At the r²SCAN with HSE06 band edges level, Mn_{Hf} in m-hafnium oxide (best-case growth conditions for incorporation, μ_Mn = -2.88 eV and μ_Hf = -8.09 eV with the elemental standard states as zero) (remark: not checked against measurements) shows a formation energy with Fermi level at valence band top (charge +1) of 0.79 eV, a formation energy with Fermi level at valence band top (charge 0) of 1.38 eV, a formation energy with Fermi level at valence band top (charge -1) of 3.70 eV, a formation energy with Fermi level at valence band top (charge -2) of 6.71 eV and a formation energy with Fermi level in mid gap of 0.86 eV.

According to r²SCAN with HSE06 band edges, Cu_{Si} in beta-silicon carbide (best-case growth conditions for incorporation, μ_Cu = 0 eV and μ_Si = -0.59 eV with the elemental standard states as zero) (remark: not checked against measurements) has a formation energy with Fermi level at valence band top (charge 0) of 4.62 eV, a formation energy with Fermi level at valence band top (charge -1) of 6.21 eV, a formation energy with Fermi level at valence band top (charge -2) of 8.41 eV and a formation energy with Fermi level in mid gap of 4.62 eV.